With HSE03, we obtain for Sb substituting for S (site 4 of 7) in W2Mo2S7Se (Cm) (1 in 14) a computed maximum bandgap in the neighbourhood of the Fermi energy of 0.833 eV and a computed energy gap between occupied and unoccupied states of 0.000 eV.
With PET-OMat-S (machine-learned potential), we obtain for the (11-20) surface of AgCrSe2 (R3m) (5.6 Å film) a specific surface energy of 0.43 J m-2.
Calculations on P substituting for Ge in Sn2CGe (R3m) (14.3% P) with DFT-LDA yield a DOS within ~0.4 eV of E<sub>F</sub> of 0.166 states/eV per atom.
Calculations on a sheet of Bi2Te2Se (R-3m) (3 layers) with PBE+D3(BJ) yield an ionization potential of 5.02 eV.